Computed values

## amorphous SiO2 surface with an OH density of 4.1 nm⁻², tricarbonyl(cycloheptatriene)molybdenum adsorbed on a full inhibitor layer of acetic acid (bound by AcOH + OH* → C2H3O2* + H2O; 3.4 per nm²), less one molecule per cell,, simulation cell cross-section 1.45 nm²
transition-state theory on optB88-vdW//r²SCAN+rVV10 results
remark: not checked against measurements; one patch of a glass that a learned potential made; the slab has a lower form; with estimated vibrations
Arrhenius activation energy of molecular desorption (250 °C): 0.89 eV
log10 of the rate constant of molecular desorption in s⁻¹ (150 °C): 7.3
log10 of the rate constant of molecular desorption in s⁻¹ (250 °C): 9.4
log10 of the rate constant of molecular desorption in s⁻¹ (350 °C): 10.7